Calculated properties

Task: estimate the r²SCAN+rVV10 result for a surface Ni atom (bonded to 6 Al and 4 Ni, and to O of the adsorbate; 0.2 Å below the adsorbate-free surface's top heavy atom) beside intact adsorbed OH on bare (110) face of NiAl (coverage 1.08 per nm²).
Answer: shortest bond length Ni-Al 2.38 Å, longest bond length Ni-Al 2.60 Å, shortest bond length Ni-Ni 2.70 Å, longest bond length Ni-Ni 2.89 Å and bond length Ni-O (to the adsorbate) 2.19 Å